Computed values

- indium zinc oxide (amorphous, 1 In per 3 Zn), Zn atom (bonded to 4 O at 1.95 to 2.01 Å) (the higher in coupling of 2 such), defect-free, quenched sample 5: r2SCAN with semicore states (remark: such values missed their lab check; a learned potential made the glass) ⁶⁷Zn quadrupolar coupling constant C_Q 17.9 MHz